First-principles data

We ran r2SCAN+rVV10 on a freestanding (011)-oriented Hf0.5Zr0.5O2 thin film 8 cation layers thick, cut from the ferroelectric orthorhombic Pca2_1 phase (polar axis c, Hf and Zr in alternate planes, 1×2 cell, with 3 × (F⁻ added on the positive face and O replaced by F on the negative face) per 75 Å² cell) (remark: not checked against measurements) and found that its energy of the crystal that it was cut from relative to the bulk monoclinic (P21/c) phase is 38.7 meV per cation and its vacuum level at the polarization's positive face minus that at its negative face is -0.01 eV.

When a free-standing rhombohedral (R3) HfO2(111) slab with 5 cation layers (indexed on a 5.1 × 5.1 × 5.1 Å cell, bare, faces named by its polarization as cut) is calculated with r2SCAN+rVV10 (remark: not checked against measurements), the energy of the crystal that it was cut from relative to the bulk monoclinic (P21/c) phase is 189.1 meV per cation.

We ran r2SCAN+rVV10 on a freestanding (111)-oriented ZrO2 thin film 5 cation layers thick, cut from the ferroelectric orthorhombic Pca2_1 phase (polar axis c, with 1 HF taken up on each face per 46 Å² cell) (remark: not checked against measurements) and found that its energy of the crystal that it was cut from relative to the bulk monoclinic (P21/c) phase is 34.8 meV per cation.